Calculated properties

r2SCAN, with a core hole gives Ti₄GaC₃ MAX phase (element: C) a site-averaged carbon 1s XPS binding energy calculated with a core hole of 281.61 eV and a maximum C 1s BE difference between sites of 0.07 eV.